With PBEsol ΔSCF on HSE06 geometries, we obtain for a C atom (bonded to 1 C at 1.56 Å and 3 Si at 1.90 to 1.95 Å; bonded to the added C; 1.1 Å into the 4H-SiC from the interface) at interstitial C (charge -1; spin moment 1 μB; 0.9 Å into the 4H-SiC from the interface) in a stack of SiO₂/4H-SiC(11̄00) stack (remark: atoms' shifts narrowly missed their lab check; one small model of the interface; includes a wider rearrangement of the stack; atoms move off their sites) an initial-state part of the C 1s shift (relative to the mean line inside the 4H-SiC without the defect) of 0.26 eV and a final-state (screening) part of the C 1s shift (relative to the mean line inside the 4H-SiC without the defect) of 0.03 eV. Calculations on a C atom (in C2H6N; bonded to 3 H and N; one of 2 alike) of the adsorbed product of the step Hf(NMe2)4 → Hf(NMe2)3* + NMe2* on pristine TiN(100) (coverage 0.86 per nm²) with r²SCAN ΔSCF on r²SCAN+rVV10 geometries (remark: not checked against measurements; the program warned about the relaxation's electronic state; the product may have lower forms) yield an initial-state part of the C 1s shift (relative to C bonded to 3 H and N in gaseous Hf(NMe2)4, a mean over 8 such atoms, after adding the adsorbate-free surface's work function) of -0.04 eV. With r²SCAN ΔSCF, we obtain for a pair made of a C-on-O substitution and H at an interstitial site (C_{O}–Hᵢ) in monoclinic ZrO₂ (P2₁/c, No. 14) (charge +3, on the O site with 3 Zr at 2.05 to 2.16 Å, atom: C with 1 H at 1.09 Å, 2 O at 1.44 to 1.46 Å and 3 Zr at 2.24 to 2.77 Å, part of the defect) (remark: such values missed their lab check) an initial-state part of the C 1s shift (relative to interstitial C at charge +4) of -4.60 eV. With r²SCAN ΔSCF, we obtain for a pair made of a Sc-on-Si substitution and the C self-interstitial (Sc_{Si}–Cᵢ) in 4H-SiC (4H polytype, charge -1, on the Si site with 4 C at 1.88 to 1.89 Å and the C site with 4 Si at 1.89 Å, atom: C with 1 C at 1.35 Å, 1 Si at 1.72 Å and 1 Sc at 2.10 Å, part of the defect) (remark: such values missed their lab check) an initial-state part of the C 1s shift (relative to the mean over C's sites in the perfect crystal) of 0.10 eV. Calculations on a C atom (bonded to H and 2 C; one of 3 alike) of intact adsorbed pyridine on Si(100)-(2×1), with one F on each dimer atom (coverage 0.85 per nm²) with r²SCAN ΔSCF on r²SCAN+rVV10 geometries (remark: not checked against measurements; at best metastable, as a reacted form is lower) yield an initial-state part of the C 1s shift (relative to C bonded to H and 2 C in gaseous pyridine, a mean over 3 such atoms) of 2.54 eV. Calculations on a C atom (in C2H3O2; bonded to 2 O and C) of the adsorbed product of the step OH* + AcOH → OAc* + H2O on hydroxylated (0001) slab of wurtzite ZnO (bridging OH: 5.6 nm⁻²) (coverage 0.92 per nm²) with r²SCAN ΔSCF on r²SCAN+rVV10 geometries (remark: not checked against measurements; the slab has an unscreened polarization field; the product may have lower forms) yield an initial-state part of the C 1s shift (relative to C bonded to 2 O and C in gaseous AcOH) of -1.47 eV. With r²SCAN ΔSCF on r²SCAN+rVV10 geometries, we obtain for a C atom (bonded to H, 2 C and Ru; one of 4 alike) of intact adsorbed tricarbonyl(1,3-cyclohexadiene)ruthenium on clean (110) surface of molybdenum (coverage 0.89 per nm²) (remark: not checked against measurements) an initial-state part of the C 1s shift (relative to C bonded to H, 2 C and Ru in gaseous Ru(chd)(CO)3, a mean over 4 such atoms, after adding the adsorbate-free surface's work function) of 0.38 eV. With r²SCAN ΔSCF on r²SCAN+rVV10 geometries, we obtain for a C atom (in C3H5O2; bonded to 2 O and C) of reacted EtCOOH (split into C3H5O2 (on Hf) and H (on O)) on clean monoclinic HfO₂(1̄11) surface (coverage 0.76 per nm²) (remark: not checked against measurements; other products may be lower) an initial-state part of the C 1s shift (relative to C bonded to 2 O and C in gaseous EtCOOH) of 0.78 eV. Calculations on a C atom (bonded to 2 H and 2 C) of intact adsorbed EtCOOH on Ir(111), with a quarter layer of O in fcc hollows (2×2) (coverage 0.98 per nm²) with r²SCAN ΔSCF on r²SCAN+rVV10 geometries (remark: not checked against measurements; at best metastable, as a reacted form is lower) yield an initial-state part of the C 1s shift (relative to C bonded to 2 H and 2 C in gaseous EtCOOH, after adding the adsorbate-free surface's work function) of 1.18 eV. Calculations on a C atom (in C3H10NSi; bonded to 3 H and Si; one of 2 alike) of reacted SiMe3(NHSiMe3) (split into C3H10NSi (on Ta) and C3H9Si (on Ta)) on clean cubic TaN(100) in a distorted geometry (coverage 0.65 per nm²) with r²SCAN ΔSCF on r²SCAN+rVV10 geometries (remark: not checked against measurements; the thin slab distorts; the surface is metastable, as it has a lower form; the slab is probably too thin, so it may be 0.4 eV off; other products may be lower) yield an initial-state part of the C 1s shift (relative to C bonded to 3 H and Si in gaseous SiMe3(NHSiMe3), after adding the adsorbate-free surface's work function) of 0.18 eV. With r²SCAN ΔSCF on r²SCAN+rVV10 geometries, we obtain for a C atom (in C5H14NSi; bonded to 3 H and Si; one of 3 alike) of reacted SiMe3(NMe2) (split into C5H14NSi (on Ti) and H (on Ti)) on bare Ti(0001) (coverage 0.84 per nm²) (remark: not checked against measurements; other products may be lower) an initial-state part of the C 1s shift (relative to C bonded to 3 H and Si in gaseous SiMe3(NMe2), after adding the adsorbate-free surface's work function) of 1.54 eV.